According to WC, Mg2HgZnSe2S2 (C2) has an energy of mixing ΔE_mix (reference states: Mg2HgZnSe4 and Mg2HgZnS4, both in space group I-42m) of 3.202 meV atom⁻¹, a hole effective mass (harmonic mean over directions) of 0.404 m0, a shear modulus (VRH average) of 16.27 GPa, a Young's modulus (Voigt–Reuss–Hill average) of 44.58 GPa, a maximum phonon frequency at Γ (simulation cell) of 348.8 1/cm and a polycrystalline Poisson's ratio ν (Hill average) of 0.370.